Simulation summary

interstitial N at the coincidence interface of C54 TiSi2(001) with N-terminated wurtzite AlN(000-1), solute coverage of one atom per 0.79 nm², surface unit cells matched 4:9, relative rotation 0.1°, 2.5% and 1.9% strain on AlN, a < b < c setting by r²SCAN (remark: not checked against measurements; an idealized interface, with no sites tried inside the AlN; on the faces it's nearly two separate defects; the fracture surfaces are metastable; may depend strongly on the coverage; the conductor would break within itself first) -> free-surface segregation energy from an interstitial site in bulk TiSi2 (negative if bound), solute on the TiSi2 fracture surface -2.65 eV
c-BN, S–vacancy complex (S_N–Va_N), charge +1, spin 1/2, about Cs symmetry, nucleus: N with 4 B at 1.54 to 1.56 Å, 3.15 Å from the atom with the most spin, mean of 2 alike by r2SCAN on HSE06 geometries (remark: a lower, rearranged state exists; in a test radical the isotropic part was over 25% off the all-electron value) -> isotropic ¹⁴N hfcc 11.0 MHz, axial part b of the ¹⁴N hyperfine interaction (A∥ = a_iso + 2b) 1.27 MHz
SiH2I2* → SiHI2* + H* on the Si-terminated TaSi2(10-12) surface with 7.9 CH3/nm² preadsorbed, 1.53 nm² surface supercell by harmonic transition-state theory on r2SCAN+rVV10//rev-vdW-DF2 (remark: the same calculation in rev-vdW-DF2 missed its lab check on clean surfaces' barriers; the surface itself rearranges; an adsorbed state may be short-lived; it may split as it lands; the layer has a lower arrangement that the search missed; the saddle is mainly another motion than the bond's breaking) -> log10 of the forward rate constant in s⁻¹ at 200 °C 6.9, log10 of the forward rate constant in s⁻¹ at 300 °C 7.9, log10 of the forward rate constant in s⁻¹ at 400 °C 8.6
gas-phase reaction of (η5-C5H5)In with CH3SH to form In(CH3S) and C5H6 by ωB97M-V//ωB97X-D3(BJ) -> ratio of the Eckart tunneling-corrected to the uncorrected rate constant for the highest TS at 100 °C 2, ratio of the Eckart tunneling-corrected to the uncorrected rate constant for the highest TS at 200 °C 1.5, ratio of the Eckart tunneling-corrected to the uncorrected rate constant for the highest TS at 300 °C 1.3, ratio of the Eckart tunneling-corrected to the uncorrected rate constant for the highest TS at 400 °C 1.2
α-cristobalite SiO2(101) with a single-silanol surface concentration of 4.9 × 10¹⁴ cm⁻², reaction O-Ti(OEt)3* + H2O → O-Ti(OH)(OEt)2* + EtOH (co-reactant's ligand exchange; following O-H* + Ti(OEt)4 → O-Ti(OEt)3* + EtOH; the grafted Ti is bonded to one O of the surface), 1.63 nm² surface cell by rev-vdW-DF2//r2SCAN+rVV10 (remark: not checked against measurements) -> ΔE_ads of the pre-reaction complex (negative when bound) -0.67 eV, reaction energy after byproduct desorption, relative to the separated reactants 0.31 eV, E_rxn at the preferred site among those considered (non-interacting reactants to non-interacting products) 0.20 eV, reaction energy from isolated reactants to adsorbed products (before desorption) -0.57 eV, energy change on desorption of the product molecule (adsorbed → gas) 0.88 eV
aqueous scission of the Si-Si bond in SiHF-Si by water, assisted by H3PO4, on the edge of a 10-atom silicon cage terminated with H, a cluster model of Si (100), 1 M etchant, 3 more waters treated explicitly, associative channel by LC-ωPBE-D3(BJ)/SMD//B3LYP-D4 (remark: this method missed its lab check; the change with temperature is unreliable) -> lg(k/s⁻¹) per bond from Eyring theory at 80 °C and c(etchant) = 1 mol/L -4.1, lg(k/s⁻¹) per bond from Eyring theory at 160 °C and c(etchant) = 1 mol/L -3.0
reaction Co(acac)2(g) + CH3OH(g) → Co(s) + 4 C2H4(g) + 2 CO2(g) + HCHO(g), acac: acetylacetonate by RPBE//rev-vdW-DF2 (remark: this method missed its lab check, putting depositions too far uphill) -> electronic reaction energy ΔEr 1.77 eV, free energy of reaction, ΔGr, at 200 °C and a partial pressure of 1 bar for each gas -2.35 eV, free energy of reaction, ΔGr, at 300 °C and a partial pressure of 1 bar for each gas -3.11 eV, free energy of reaction, ΔGr, at 400 °C and a partial pressure of 1 bar for each gas -3.87 eV
AlN, Hf–Sc complex (Hf_Al–Sc_Al), charge -1, spin 1, about Cs symmetry, nucleus: Al with 4 N at 1.88 to 1.90 Å, 5.39 Å from the atom with the most spin, mean of 2 alike by HSE -> ²⁷Al CQ 1.91 MHz, electric field gradient asymmetry parameter 0.19, integrated spin magnetization in the atom's Voronoi volume 0.003 electrons, l = 0 projected spin population in the atom's PAW sphere 0.001 electrons, site-projected net spin of p character (PAW sphere) 0.001 electrons